Task: estimate the PBEsol result for the Ti-Ni-Ag-Al compound TiNiAgAl (F-43m) (under an applied pressure of 8 GPa) (remark: without LO-TO splitting).
Answer: maximum zone-center phonon frequency (no LO-TO splitting) 302 cm⁻¹

Task: estimate the PET-MAD-S 1.6 (machine-learned potential) result for aluminum niobate (I41md) (remark: without LO-TO splitting).
Answer: maximum zone-center phonon frequency (no LO-TO splitting) 853 cm⁻¹